Simulation summary

Calculations on a Ga atom (neighbours O at 1.83, 1.86, 1.89 and 1.91 Å; nearest metal In at 3.10 Å; 3.9 Å from the defect) at an O vacancy (charge +2; the missing O was bonded to 2 In and 1 Ga; nearest metals Ga at 2.0 Å, In at 2.4 Å, Zn at 2.8 Å, Ga at 2.8 Å and In at 2.8 Å) in reduced-density amorphous InGaZnO4 (ρ = 4.75 g cm⁻³) with HSE06 ΔSCF on r2SCAN geometries (remark: not checked against measurements; a learned potential made the glass; includes a lasting rearrangement of the glass; without the cell's charged background, about 0.2 eV higher per unit of positive charge) yield a gallium 2p core-level binding energy minus its mean value in the film without defects of 0.22 eV.